With PBE+D3(BJ), we obtain for ordered In$_{0.5}$Ga$_{0.5}$O (P$\bar{6}$m2) an enthalpy of formation of -1.26 eV atom⁻¹. With DFT-PBEsol, we obtain for 21R-SiC (remark: doubtful: it includes the strain energy of another functional's geometry) an enthalpy of formation of -0.27 eV atom⁻¹. In experiments on SiC (3C, F-43m), the formation enthalpy is -62.7 kJ/mol (298 K). With PET-OMat-S (machine-learned potential), we obtain for Ni2W3 (Immm) an enthalpy of formation of 0.15 eV atom⁻¹. Calculations on Pd$_6$Ge$_2$Si (P$\bar{6}$) with PET-OMat-S (machine-learned potential) yield an enthalpy of formation of -0.58 eV atom⁻¹. With DFT-PBEsol, we obtain for ordered ZnS$_{0.25}$Te$_{0.75}$ (Pmm2) an enthalpy of formation of -0.47 eV atom⁻¹. Calculations on Co$_3$Cu$_3$Sn$_2$ (R$\bar{3}$m) with MACE-MPA-0 (machine-learned potential) yield an enthalpy of formation of 0.10 eV atom⁻¹. With PET-MAD-S 1.6 (machine-learned potential), we obtain for HfVN$_2$ (P$\bar{6}$m2) an enthalpy of formation of -1.52 eV atom⁻¹. With SevenNet-l3i5 (machine-learned potential), we obtain for AlIn$_5$N$_6$ (P31m) an enthalpy of formation of -0.18 eV atom⁻¹. With DFT-PBE, we obtain for HfZrO4 (P21/c) (remark: doubtful: it includes the strain energy of another functional's geometry) an enthalpy of formation of -3.47 eV atom⁻¹. With DFT-PBEsol, we obtain for Sc$_4$C$_3$N (Pm$\bar{3}$m) an enthalpy of formation of -0.65 eV atom⁻¹. With WC, we obtain for Ta$_2$WAl$_9$ (Fmmm) (remark: doubtful: it includes the strain energy of another functional's geometry) an enthalpy of formation of -0.25 eV atom⁻¹. Calculations on NaZn2Ga2 (I4/mmm) with DFT (LDA) yield an enthalpy of formation of -0.06 eV atom⁻¹.